Computed values

compound  symmetry  case  functional  remark  E<sub>surf</sub> [J m-2]
vanadium molybdenum oxide VMoO<sub>2</sub>  P-3m1  (10-10) slab, t<sub>film</sub> = 7.1 Å  DFT-PBEsol  doubtful: it includes the strain energy of another functional's geometry  0.9